Formula  System  Theory  Remark  Surface segregation energy from an interstitial site in bulk W, solute at its most stable site on either fracture surface (negative if bound) [eV]
C at a Σ = 13 (510)[001] symmetric tilt GB in body-centred cubic W  one solute atom per 0.77 nm²  r2SCAN meta-GGA  not checked against measurements; the fracture surfaces are metastable  -3.82